First-principles data

| Compound | System | Theory | Ionisation energy [eV] |
|---|---|---|---|
| theta-Al<sub>2</sub>O<sub>3</sub> | (100) face, t<sub>film</sub> = 17.2 Å | DFT (PBE) | 7.04 |